Simulation summary

The initial uptake of tetrakis(dimethylamido)hafnium after the inhibitor butylphosphonic acid (100 Pa; a layer with a one-molecule gap in each cell wherever it stays) on bare Cu(111) as against amorphous SiO2 with 4.1 × 10¹⁴ OH/cm² (p_precursor = 10 Pa) was studied in transition-state theory on r²SCAN+rVV10 (no better than guessing on published processes) (remark: this method missed its lab check on sticking probabilities; first steps on ideal surfaces, not a film's selectivity; one patch of a glass that a learned potential made; the slab has a lower form; this approach missed its lab check on selectivity; uptake on Cu(111) may be too low; uptake on SiO2 may be too high), where its log10 of the relative uptake rate on Cu(111) versus SiO2 at 150 °C equals -17.4, its log10 of the relative uptake rate on Cu(111) versus SiO2 at 250 °C equals -15.9 and its log10 of the relative uptake rate on Cu(111) versus SiO2 at 350 °C equals -14.8.